At the r²SCAN+rVV10 level, I4/mmm Ba2ZrS4(001) on P-1 Mg2V2O7(010) shows an ideal work of separation (W_sep) of 0.762 J m-2, a minimum atom–atom distance between film and substrate of 2.48 Å and an interface dipole Δ of -0.975 eV.

According to r²SCAN+rVV10, Fm-3m Pt(100) on I-43m Ca4Al6O13(100) has a minimum atom–atom distance between film and substrate of 2.08 Å and an interface dipole Δ of 1.32 eV.

At the r²SCAN+rVV10 with HSE06 band edges level, Fd-3m Lu2Ti2O7(110) on F-43m BeTe(110) shows a valence band step from BeTe to Lu₂Ti₂O₇ of -3.58 eV and a conduction band step from BeTe to Lu₂Ti₂O₇ of -1.69 eV.

At the r²SCAN+rVV10 with HSE06 band edges level, AgAuF₄(100) covered by InGaP₂(001) [zincblende (100)] shows a valence band step from AgAuF₄ to InGaP₂ of 1.59 eV and a conduction band step from AgAuF₄ to InGaP₂ of 1.07 eV.